TmPdGa intermetallic (space group Pnma) / r2SCAN meta-GGA / Drude plasma frequency: 4.22 eV / RMS Fermi velocity: 5.06 ×10⁵ m/s / ρ_0λ product: 14.7 ×10⁻¹⁶ Ω m² / minimum unscreened plasma frequency: 3.35 eV / largest intraband plasma frequency: 4.68 eV / resistivity scaling figure of merit ρλ for the best axis: 11.9 ×10⁻¹⁶ Ω m²
CaNiZn (space group P63/mmc) / r2SCAN meta-GGA / Drude plasma frequency: 5.35 eV / RMS Fermi velocity: 6.78 ×10⁵ m/s / ρ_0λ product: 12.0 ×10⁻¹⁶ Ω m² / minimum unscreened plasma frequency: 3.95 eV / largest intraband plasma frequency: 5.93 eV / resistivity scaling figure of merit ρλ for the best axis: 9.87 ×10⁻¹⁶ Ω m²